Computed values

r2SCAN run on Ti₂PbC in P6₃/mmc, No. 194 finished: percent change of axes for 1 percent of volume (a) = 0.30, percent change of axes for 1 percent of volume (c) = 0.40
r2SCAN run on Ca₃PbH₂ in Cmcm, No. 63, T = 600 K finished: lattice thermal conductivity within one 100 nm grain (a) = 0.88 W/(m K), lattice thermal conductivity within one 100 nm grain (b) = 0.69 W/(m K), lattice thermal conductivity within one 100 nm grain (c) = 1.3 W/(m K)
r²SCAN+rVV10 and r²SCAN run on CsHoS₂ in P6₃/mmc, No. 194 finished: strongest infrared line = 177 cm-1, strongest infrared line's intensity = 1079 km/mol, total infrared intensity = 1410 km/mol, highest polar longitudinal frequency = 295 cm-1
r²SCAN+SOC run on cubic CsSrCl₃ in Pm3̄m, No. 221, mobile electrons finished: Seebeck coefficient at 600 K (doping 1e+18 per cm³) = -472 μV/K, Seebeck coefficient at 600 K (doping 1e+19 per cm³) = -278 μV/K, Seebeck coefficient at 600 K (doping 1e+20 per cm³) = -110 μV/K
r2SCAN run on Ba₄OF₆ in P4₂/nmc, No. 137 finished: calculated least direct gap = 3.99 eV
HSE06 run on Ge3Sb4O12 in I-43d finished: electronic permittivity = 3.69, refractive index = 1.92, birefringence = 0.000, reflectance below the gap = 0.099, electronic polarisability = 33.1 Å³ per formula unit
HSE06+SOC run on Ba₃SrSb₂O₉ in P1̄, No. 2, mobile electrons finished: highest power factor over relaxation time (300 K) = 2.6 ×10¹⁰ W/(m K² s), highest power factor over relaxation time (600 K) = 7.4 ×10¹⁰ W/(m K² s), highest power factor over relaxation time (900 K) = 12 ×10¹⁰ W/(m K² s)
r²SCAN+SOC run on BaY2S4 in Pnma, electrons finished: Seebeck coefficient at 300 K (doping 1e+18 per cm³) = -428 μV/K, Seebeck coefficient at 300 K (doping 1e+19 per cm³) = -236 μV/K, Seebeck coefficient at 300 K (doping 1e+20 per cm³) = -85 μV/K
r²SCAN+rVV10 run on KNdTe2 in R-3m finished: mean on site force constant (K) = 31 N/m, mean on site force constant (Nd) = 92 N/m, mean on site force constant (Te) = 71 N/m
r²SCAN+U run on Cr₂(PO₄)₃ in R3̄c, No. 167 finished: vibrational free energy (50 K) = 88 meV/atom, vibrational free energy (100 K) = 87 meV/atom, vibrational free energy (200 K) = 79 meV/atom, vibrational free energy (298 K) = 65 meV/atom, vibrational free energy (600 K) = -9 meV/atom, vibrational free energy (1000 K) = -159 meV/atom
r2SCAN run on CrB-type ThPt finished: plasma energy (a) = 5.3 eV, plasma energy (b) = 4.8 eV, plasma energy (c) = 5.3 eV
r²SCAN+rVV10 run on orthorhombic SiP₂ in Pbam, No. 55, T = 600 K finished: median free path (heat carriers) = 51 nm, median speed (heat carriers) = 3.3 km/s, median lifetime (heat carriers) = 13 ps